| crystal | space group | theory | result |
|---|---|---|---|
| strontium ruthenium silicide (SrRu2Si) | P21/m | DFT (r2SCAN) | ΔH_f -0.40 eV/atom |
| silver cobalt sulfide (Ag4CoS3) | P21/c | r2SCAN+rVV10 | density 6.81 g cm⁻³; energy relative to competing phases 44 meV/atom; cohesive energy 3.56 eV/atom; density of states at the Fermi energy 0.12 per eV per atom |
| ScTh3P2O3N | P3m1 | r2SCAN, from the elastic constants | longitudinal sound velocity v_l (polycrystalline average) 5.48 km s⁻¹; transverse elastic wave velocity v_t of the polycrystalline material 3.10 km s⁻¹; elastic Debye temperature 391 K |
| sodium nickel oxide (NaNi3O6) | I41/amd | r2SCAN+U+rVV10 | largest site-resolved magnetic moment 0.96 μ_B; magnetic polarization J 0.00 T; E(lowest non-FM order) − E(FM) -1 meV per magnetic atom |